Calculated properties

K2PbO3 in P63/mcm, at 600 K by DFT (r2SCAN) => lattice thermal conductivity 1.9 W/(m K), isotopically pure lattice thermal conductivity 1.9 W/(m K), lattice thermal conductivity in 100 nm grains 1.6 W/(m K), lattice thermal diffusivity 0.76 mm²/s, isochoric heat capacity 2.47 MJ/(m³ K), heat capacity weighted anharmonic linewidth percent of frequency 6.0